Relaxed structures from a DFT study of Cr on Ga's site in Ga7AlAs8 (F-43m)

They can include metastable forms and reference structures, such as a clean host or a free molecule. Learned potentials proposed many of the starting structures, and made any amorphous part.

A periodic cell (Al4As32CrGa27, charge -3, net moment 6 μB), relaxed in DD-RSH-CAM:
64
Lattice="0 11.3396 0 -11.3396 0 0 0 0 11.3396" pbc="T T T"
Ga -2.839 2.83 0.042
Al -0.007 5.663 0.003
Ga -8.509 8.501 0.042
Al -5.677 11.332 0.003
Cr -0.01 11.33 0.006
As -7.095 1.411 1.409
As -1.439 1.454 1.435
As -9.929 4.245 1.408
As -4.266 4.273 1.416
As -7.067 7.074 1.415
As -1.409 7.1 1.404
As -9.886 9.901 1.435
As -4.24 9.931 1.404
Ga -2.827 0.047 2.822
Ga -5.68 2.831 2.827
Ga -0.046 2.83 2.835
Ga -8.509 5.66 2.827
Ga -2.832 5.679 2.828
Ga -11.293 8.513 2.822
Ga -5.661 8.507 2.828
Ga -8.51 11.293 2.835
As -9.933 1.406 4.242
As -1.409 9.931 4.235
As -4.264 1.426 4.26
As -7.087 4.253 4.257
As -1.42 4.272 4.261
As -9.913 7.075 4.26
As -4.261 7.079 4.257
As -7.067 9.92 4.261
Ga -5.671 0.008 5.667
Ga -8.52 2.82 5.667
Ga -2.831 2.83 5.675
Ga -11.331 5.669 5.667
Al -5.68 5.66 5.675
Ga -8.51 8.509 5.675
Ga -2.832 8.508 5.657
Al -0.007 11.332 5.672
As -7.077 1.42 7.074
As -1.412 1.41 7.09
As -9.92 4.263 7.074
As -4.262 4.252 7.082
As -7.087 7.078 7.082
As -1.42 7.074 7.064
As -9.929 9.928 7.09
As -4.266 9.92 7.064
Ga -8.515 0.041 8.511
Ga -11.299 2.825 8.511
Ga -5.671 2.82 8.516
Ga -8.52 5.669 8.516
Ga -2.832 5.66 8.504
Ga -5.68 8.508 8.504
Ga -0.047 8.501 8.505
Ga -2.839 11.293 8.505
As -9.911 1.429 9.907
As -4.247 1.406 9.929
As -1.412 4.246 9.925
As -7.077 4.263 9.915
As -9.934 7.093 9.929
As -4.264 7.075 9.909
As -7.094 9.927 9.925
As -1.439 9.901 9.882
Ga -8.515 2.825 11.294
Ga -5.671 5.669 11.327
Ga -2.827 8.513 11.289

A periodic cell (Al4As32CrGa27, charge -1, net moment 4 μB), relaxed in HSE06 with forces of up to 0.12 eV/Å left:
64
Lattice="0 11.3396 0 -11.3396 0 0 0 0 11.3396" pbc="T T T"
Cr -11.32 0.008 0.021
Ga -2.853 2.841 0.008
Al -0.009 5.663 0
Ga -8.488 8.501 0.021
Al -5.674 11.337 0
As -7.086 1.419 1.413
As -1.483 1.407 1.402
As -9.927 4.233 1.401
As -4.261 4.271 1.419
As -7.074 7.071 1.421
As -1.406 7.104 1.413
As -9.869 9.89 1.45
As -4.253 9.924 1.419
Ga -2.848 0.017 2.843
Ga -5.671 2.837 2.831
Ga -0.022 2.798 2.805
Ga -8.514 5.656 2.824
Ga -2.824 5.682 2.827
Ga -11.299 8.51 2.833
Ga -5.661 8.499 2.835
Ga -8.486 11.316 2.843
As -1.408 4.253 4.242
As -1.411 9.924 4.242
As -9.93 1.402 4.251
As -4.265 1.416 4.26
As -7.086 4.259 4.25
As -9.919 7.071 4.259
As -4.249 7.08 4.262
As -7.068 9.916 4.268
Ga -5.667 0.005 5.671
Ga -8.51 2.834 5.657
Ga -2.833 2.837 5.662
Ga -11.334 5.673 5.669
Al -5.667 5.665 5.676
Ga -8.507 8.501 5.671
Ga -2.823 8.508 5.667
Al -0.009 11.338 5.676
As -7.078 1.421 7.069
As -1.418 1.432 7.086
As -9.919 4.266 7.073
As -4.24 4.257 7.092
As -7.081 7.086 7.086
As -1.402 7.1 7.098
As -9.913 9.931 7.088
As -4.257 9.921 7.076
Ga -8.489 0.031 8.497
Ga -2.848 0.001 8.495
Ga -11.298 2.831 8.499
Ga -5.673 2.841 8.499
Ga -8.511 5.681 8.507
Ga -2.822 5.674 8.514
Ga -5.663 8.503 8.508
Ga -0.009 8.546 8.538
As -9.892 1.433 9.884
As -4.269 1.42 9.919
As -1.41 4.238 9.916
As -7.08 4.269 9.917
As -9.93 7.092 9.936
As -4.25 7.084 9.928
As -7.084 9.924 9.915
As -1.453 9.966 9.925
Ga -8.497 2.828 11.303
Ga -5.667 5.673 11.334
Ga -2.829 8.521 11.321

A periodic cell (Al4As32CrGa27, charge +1, atomic moments summing to 2 μB), relaxed in r2SCAN:
64
Lattice="0 11.3396 0 -11.3396 0 0 0 0 11.3396" pbc="T T T"
Ga -8.507 2.834 0.013
Al -0.016 5.667 0.006
Al -5.673 11.325 0.007
Cr -0.017 11.323 0.031
As -7.079 1.419 1.411
As -1.408 1.433 1.405
As -9.921 4.261 1.411
As -4.253 4.253 1.419
As -7.087 7.087 1.418
As -1.421 7.094 1.417
As -9.908 9.932 1.405
As -4.246 9.918 1.416
Ga -8.492 0.032 2.843
Ga -11.307 2.848 2.843
Ga -5.672 2.839 2.833
Ga -8.5 5.667 2.833
Ga -2.838 5.678 2.833
Ga -5.662 8.502 2.833
Ga -0.004 8.497 2.839
Ga -2.843 11.336 2.838
As -1.423 4.253 4.248
As -7.087 9.917 4.248
As -1.424 9.917 4.242
As -9.935 1.405 4.267
As -4.257 1.422 4.251
As -7.086 4.253 4.252
As -9.918 7.082 4.251
As -4.26 7.08 4.256
Ga -5.68 0.013 5.672
Ga -8.504 2.836 5.662
Ga -2.838 2.839 5.666
Ga -11.327 5.66 5.673
Al -5.675 5.666 5.672
Ga -8.502 8.502 5.665
Ga -2.839 8.501 5.66
Al -0.015 11.324 5.67
As -7.099 1.424 7.095
As -1.418 1.42 7.077
As -9.916 4.24 7.095
As -4.254 4.252 7.083
As -7.089 7.086 7.083
As -1.421 7.084 7.08
As -9.92 9.921 7.077
As -4.256 9.919 7.08
Ga -2.844 0.027 8.49
Ga -5.667 2.837 8.5
Ga -0.015 2.832 8.502
Ga -8.504 5.672 8.5
Ga -2.84 5.671 8.496
Ga -11.312 8.495 8.489
Ga -5.669 8.501 8.496
Ga -8.507 11.325 8.502
As -4.269 1.405 9.927
As -7.1 4.24 9.913
As -1.419 4.259 9.912
As -9.934 7.071 9.927
As -4.258 7.082 9.917
As -7.081 9.921 9.912
As -1.399 9.939 9.912
As -9.961 1.377 9.96
Ga -2.847 2.847 11.302
Ga -5.679 5.66 11.326
Ga -8.493 8.493 11.303
Ga -2.84 8.499 11.337
